First-principles data

LaAu₇O₁₂ (space group Im3̄, #204), in the unit cell of LaCu₇O₁₂
functional: DFT-HSE06
density of states within about 0.4 eV of the Fermi level: 0.154 states/eV per atom

BaCa₃Rh₆Cu₂ (space group R3m, #160), -3.6% strain along [0001], no Poisson relaxation
functional: SOGGA11
density of states within about 0.4 eV of the Fermi level: 0.908 states/eV per atom

BaSrMg₂Ag₂ (space group Cmcm, #63)
functional: DFT-PBEsol
density of states within about 0.4 eV of the Fermi level: 0.674 states/eV per atom
energy relative to the Fmm2 order: -0.422 meV/atom

Ti₄Mn₂Rh₄Au₂Al₃Ga (space group Fmm2, #42), -3% [010] uniaxial strain
functional: HSEsol
density of states within about 0.4 eV of the Fermi level: 0.271 states/eV per atom

Ga₄SnSe₈ (space group R3m, #160)
functional: r2SCAN-L
density of states within about 0.4 eV of the Fermi level: 0.302 states/eV per atom

CaTi2O4 (space group Cmcm)
functional: GFN1-xTB (tight binding)
density of states within about 0.4 eV of the Fermi level: 0.847 states/eV per atom

Pt3ZrTeSe7 (space group P3m1), +3% uniaxial strain along [11-20]
functional: DFT (LDA)
density of states within about 0.4 eV of the Fermi level: 0.304 states/eV per atom

CaTaO₃ (space group I4/mcm, #140)
functional: DFT-r2SCAN
density of states within about 0.4 eV of the Fermi level: 0.297 states/eV per atom

Nb₃Hf₂Ta₃C₈ (space group P2/m, #10)
functional: DFT-r2SCAN
density of states within about 0.4 eV of the Fermi level: 0.302 states/eV per atom
shear modulus (Hill average): 223.5 GPa
Young's modulus (Hill average): 539.0 GPa
Poisson's ratio (Hill average): 0.206
longitudinal speed of sound in a polycrystal: 7.229 km/s
transverse speed of sound in a polycrystal: 4.400 km/s

Hf₃Ge₄ (space group Cmcm, #63)
functional: optB88-vdW
density of states within about 0.4 eV of the Fermi level: 0.382 states/eV per atom

HfVCo₂B₆ (space group C2/m, #12)
functional: DFT-PBEsol
density of states within about 0.4 eV of the Fermi level: 0.318 states/eV per atom

Ti₂PtSiGe (space group I4/m, #87)
functional: N12
density of states within about 0.4 eV of the Fermi level: 0.664 states/eV per atom

La2GaAl2Sn (space group Ama2)
functional: DFT-r2SCAN
density of states within about 0.4 eV of the Fermi level: 0.399 states/eV per atom
energy relative to the P-6m2 order with 25% unlike pairs: -25.95 meV/atom

YNiAl₃ (space group Pnma, #62), +1.5% [010] uniaxial strain
functional: DFT (LDA)
density of states within about 0.4 eV of the Fermi level: 0.453 states/eV per atom

Ba₃CaTa₄Ir₄ (space group I4mm, #107), +2.4% strain along [100], no Poisson relaxation
functional: DFT-r2SCAN
density of states within about 0.4 eV of the Fermi level: 0.802 states/eV per atom
energy relative to the unstrained cell: 6.395 meV/atom
uniaxial stress, positive in tension: 3.347 GPa

Ti₇MnB₈ (space group Cm, #8)
functional: DFT-PBEsol
density of states within about 0.4 eV of the Fermi level: 0.448 states/eV per atom

Ta₃Nb₄Ir₆ (space group R3̄m, #166)
functional: r2SCAN-L
density of states within about 0.4 eV of the Fermi level: 0.832 states/eV per atom

TiPt₄S₄Se₆ (space group P3m1, #156), under +4.5% shear between [11̄00] and [0001]
functional: r2SCAN+D3(BJ)
density of states within about 0.4 eV of the Fermi level: 0.186 states/eV per atom
energy relative to the unstrained cell: 2.257 meV/atom
shear stress: 0.726 GPa

Ru₆Ag₆CuNi₃ (space group Fmm2, #42), under +2.25% shear between [001] and [100]
functional: DFT-HSE06
density of states within about 0.4 eV of the Fermi level: 0.594 states/eV per atom

WSe2 (space group Pmn21), at 8 GPa
functional: OFR2
density of states within about 0.4 eV of the Fermi level: 0.270 states/eV per atom

HfTaTi₂O₈ (space group C2/m, #12)
functional: MGGAC
density of states within about 0.4 eV of the Fermi level: 0.198 states/eV per atom
spin polarisation near the Fermi level: 88.74 %
largest spin moment on one atom: 0.437 μB

Al₅Ga₃N₆Sb₂ (space group Cm, #8)
functional: DFT-HSE06
density of states within about 0.4 eV of the Fermi level: 0.117 states/eV per atom

Co₄Pd₄Pt₅ (space group I4/m, #87)
functional: vdW-DF-cx+SOC
density of states within about 0.4 eV of the Fermi level: 1.183 states/eV per atom
largest spin moment on one atom: 1.923 μB
largest orbital moment on one atom, in size: 0.071 μB

WCr₂PtN (space group P4/mmm, #123)
functional: DFT (LDA)
density of states within about 0.4 eV of the Fermi level: 1.063 states/eV per atom
largest spin moment on one atom: 1.023 μB